Calculations on the (10-10) surface of CaMg2 (P63/mmc) (16.2 Å film) with GGA-PBEsol yield a WF of 3.20 eV. Calculations on a neutral S-on-Zr antisite defect (SZr) in a sheet of ZrS2 (zirconium(IV) sulfide) (36-atom cell) with HSE yield a computed widest gap in the density of states around E_F of 2.123 eV and a computed energy gap between occupied and unoccupied states of 2.123 eV. Calculations on the (11-20) surface of BaSrPI (R3m) (4.6 Å film) with LDA yield a VBM depth below vacuum of 3.48 eV. Calculations on LiAg3O2 (No. 166) with MACE-MPA-0 (machine-learned potential) yield an elastic stiffness constant C44 of 8.88 GPa. Calculations on Sn incorporated on the Al sublattice (SnAl) in Zr4CdAlC2 (No. 187) (under -0.75% of biaxial strain in the (0001) plane, 1 in 4) with GGA-PBE yield a unit-cell parameter a of 3.296 Å, a lattice constant c of 15.11 Å, a ⟨d⟩ from the doped site to its 12 NNs of 3.191 Å and a volume change per atom of 0.217 %. Experiment gives NbGe2 (hexagonal, P6222) a formation enthalpy of -87.1 kJ/mol, or -0.301 eV/atom (298 K, derived from disproportionation temperature and thermodynamic data). With GGA-PBEsol, we obtain for NbGe2 (niobium digermanide) (No. 139) a formation energy from the elements of -0.38 eV/atom. With GGA-PBE, we obtain for a neutral N vacancy (VN) (site 2 of 2) in β-tin(IV) nitride (28-atom cell) (remark: doubtful) a total magnetization of the cell of 0.331 Bohr magnetons and a maximum atom-resolved spin moment of 0.052 Bohr magnetons. With MACE-MPA-0 (machine-learned potential), we obtain for ordered AgInTe1.5Se0.5 (No. 42) a G_VRH of 11.33 GPa, a modulus of elasticity (Hill average) of 30.84 GPa, an ω_max(Γ) of the simulation cell of 169.1 cm^-1, a formation energy referenced to the P-4m2 phases of AgInTe2 and AgInSe2 of 0.586 meV/atom, a Poisson's ratio ν_H in the Hill approximation of 0.360 and a polycrystalline longitudinal sound velocity of 3.040 km s⁻¹.